When gaseous WOCl4(OMe2) (name: tetrachloro(dimethyl ether)oxotungsten) is calculated with ωB97X-D3(BJ), the largest angle subtended at W by Cl and O is 99 degrees and the bond angle ∠(O–W–O) is 179 degrees.